Calculated properties

hafnium monocarbide (Fm-3m), gallium impurity atoms dissolved, Δμi ≤ 0 and vacancy E_f ≥ 0 as the only bounds on the rich limits, no limits from other compounds by PBEsol on r2SCAN geometries (remark: the same calculation in r2SCAN missed its lab check; this route is in doubt) → Q (V_Hf mechanism, equilibrium, Hf-rich, from the most stable site) 13.46 eV, Q (V_Hf mechanism, equilibrium, C-rich, from the most stable site) 9.81 eV
O-substituted N dangling bond (two Si and one Ga back-bond) near the interface of Si3N4 grown on the polar faces of GaN, depth 1.4 Å in a-Si3N4 from interface 1 with the Ga face (0001) of GaN by HSE06 (remark: one site in one model; the defect moves or rebonds away from this site; not checked against measurements) → E_pass with O2 and N2 molecules, EF at midgap of GaN, negative means exothermic -3.19 eV
MFM capacitor at V = 0 (film: Pca21 Hf0.5Zr0.5O2 (001), both electrodes: W (110)), 8-cation-plane ordered-alloy film, bcc W electrodes strained to the film's in-plane lattice, abrupt monodomain model, P referenced to cubic fluorite, top electrode's interfacial plane replaced by Ru, polarization directed toward the top interface by TASK on r2SCAN+rVV10 geometries (remark: not checked against measurements; an electrode reconstructed) → out-of-plane internal field E_int in the film (positive if parallel to the polarization) 5.2 MV/cm
amorphous In-Ga oxide (In:Ga = 1:5), O atom (bonded to 3 Ga; 2.09 Å from the defect) at interstitial H (charge -1; as a hydroxyl; nearest metals Ga at 2.3 Å, Ga at 2.7 Å, Ga at 2.7 Å, Ga at 2.7 Å and In at 2.8 Å) by HSE06 on r2SCAN geometries (remark: such values missed their lab check; a learned potential made the glass; metals trap two of the electrons, and in HSE06 such forms are almost never as stable as charge +1; includes a lasting rearrangement of the glass) → ¹⁷O quadrupolar coupling constant C_Q 5.19 MHz